First-principles data

Compound  Space group  System  Functional  Remark  Result  experimental value
cubic Eu₃InO  Pm3̄m  -  PBEsol  without LO-TO splitting  highest optical phonon frequency at Γ 249 cm⁻¹  -
trigonal CaScLi₂Ga₂  P3̄m1  (0001)-plane biaxial strain: +3%  HSE06  -  N(E) within ~0.2 eV of E_F 0.476 states/eV per atom; E_strained − E_unstrained 13.87 meV/atom; mean biaxial stress (tension positive) 3.302 GPa  -
BaLa3  P4/mmm  -  PBEsol  -  electron-phonon resistivity at 300 K 78 micro-ohm cm  -
cubic Ca₃AlO  Pm3̄m  -1% [110] uniaxial strain  r2SCAN  -  N(E) within ~0.2 eV of E_F 0.635 states/eV per atom  -
AlInWO6  P312  +1% biaxial strain in the (10-10) plane  PBEsol  -  static dielectric constant 31  -
monoclinic AuAsTe₄  C2/m  external pressure of 3 GPa  PET-OMat-S (machine-learned potential)  -  volume 26 Å^3/atom  -
InGaNBi  Pmn21  on the lattice of InGaNSb  r2SCAN  -  nearest-neighbor distance averaged over all atoms 2.173 angstrom; ⟨d⟩ from the Bi site to its 4 NNs 2.711 angstrom  -
triclinic SrCu₂SiS₃Se  P1  (001)-plane biaxial strain: +0.8%  PET-OMat-S (machine-learned potential)  -  E_strained − E_unstrained 1.075 meV/atom; mean biaxial stress (tension positive) 0.917 GPa  -
HfZr2Ir6Pt3  C2/m  -  optB88-vdW  -  volume 16 Å^3/atom  -
rhombohedral LaBr₂  R3m  -  r²SCAN+D3(BJ)  -  Fermi velocity averaged over the Fermi surface 1.064 10⁵ m/s  -
monoclinic HfPt₂Se₅Te  Cm  -  HSE06+D3(BJ)  doubtful  electron effective mass 0.73 m0  -
Sb2Se2Te  R3m  -3% uniaxial strain along [0001], other dimensions held  r²SCAN+D3(BJ)  -  nearest-neighbor distance averaged over all atoms 2.895 angstrom; shortest Se–neighbor distance in the first coordination shell 2.807 angstrom; distance from Se to its farthest first-shell neighbor 3.003 angstrom  -
rhombohedral Sr₂OsGa  R3m  -  GAM  -  E_form 0.3 eV per atom  -
TiCoNiAl  Pmmm  -  OFR2  -  volume 12 Å^3/atom  -
orthorhombic SrHfO₃  Cmcm  -  HSE06  -  E_form -3.4 eV per atom  SrHfO3 (Pnma): formation enthalpy = -426.26 kcal/mol (298 K)
orthorhombic VCr₃  Immm  -  r²SCAN+rVV10  -  volume 12 Å^3/atom  -
YScO3  Imma  -  QSGW  -  calculated VBM–CBM gap 6.5 eV  YScO3 (phase not stated): band gap = 5.8 eV (film, co-sputtered on Ge)
Sc2HfCu  P4/mmm  -  HSE06  -  frequency of the lowest Γ-point optical mode (negative values denote imaginary frequencies) 60.01 cm⁻¹  -
LN-type ZnSnO₃  -  +3% [11̄00] uniaxial strain  PBEsol  -  volume 11 Å^3/atom  -
monoclinic MgZnHgO₃  P2/m  -  PBEsol  doubtful  mean clamped-ion dielectric constant 6.410; orientationally averaged refractive index in the long-wavelength limit 2.532  -
orthorhombic HgTa₂O₆  Imm2  -  MACE-MPA-0 (machine-learned potential)  -  volume 14 Å^3/atom  -
ilmenite-type ZnGeO₃  R3̄  -  r2SCAN  -  frequency of the lowest Γ-point optical mode (negative values denote imaginary frequencies) 132.4 cm⁻¹; lattice thermal conductivity (κ_xx + κ_yy + κ_zz)/3 at room temperature 9.983 W/(m K); lattice thermal conductivity perpendicular to the c axis at room temperature 11.27 W/(m K); c-axis component of the lattice thermal conductivity tensor at room temperature 7.419 W/(m K); directionally averaged lattice thermal conductivity at room temperature without isotope scattering 10.17 W/(m K)  -
CaScTaIr2  I-4m2  -  PBEsol  -  frequency of the lowest Γ-point optical mode (negative values denote imaginary frequencies) 109.4 cm⁻¹; phonon-limited basal-plane resistivity at room temperature 62.36 micro-ohm cm; phonon-limited resistivity along the c axis at room temperature 45.71 micro-ohm cm; e-ph coupling constant 0.402; 300 K electron mean free path 4.759 nm  -
orthorhombic GaAlPBi  Pmm2  lattice parameters set to GaAlPSb values  sX-LDA  doubtful: the gap is so narrow that the bands may be crossed or inverted  calculated E_g^dir 0.092 eV  -
hexagonal Cu₃Ge  P6₃/mmc  -  WC  -  E_form 0.0 eV per atom  -
Y3InO  Pm-3m  -  LDA  -  volume 20 Å^3/atom  -
rhombohedral ordered Cd₀.₂Zn₀.₈Se₀.₄Te₀.₆  R3m  -  Stillinger-Weber (force field)  -  frequency of the lowest Γ-point optical mode (negative values denote imaginary frequencies) 37.33 cm⁻¹  -
tetragonal PdSi  P4/nmm  -  OFR2  -  N(E) within ~0.2 eV of E_F 0.231 states/eV per atom; Fermi velocity averaged over the Fermi surface 7.169 10⁵ m/s  -
cubic PdSn₂  Fm3̄m  +1.5% [001] uniaxial strain  HSE06  doubtful: the k-mesh, or the interpolation on it, may be too coarse  frequency of the lowest Γ-point optical mode (negative values denote imaginary frequencies) 121.2 cm⁻¹  -
tetragonal Zr₈Co₂NiPd  P422  -  MS-PBEl  -  calculated VBM–CBM gap 0.0 eV  -
orthorhombic Pt₂Ag₃Au₃  Fmmm  -  PBEsol  -  N(E) within ~0.4 eV of E_F 0.377 states/eV per atom; Voigt–Reuss–Hill shear modulus 38.88 GPa; modulus of elasticity (Hill average) 108.7 GPa; Γ-point frequency of the computational cell's topmost phonon branch 188.8 cm⁻¹; Hill-averaged Poisson ratio 0.397; polycrystalline longitudinal sound velocity 3.700 km s⁻¹  -
tetragonal CaLuZn  I4mm  -  WC  -  E_form -0.1 eV per atom  -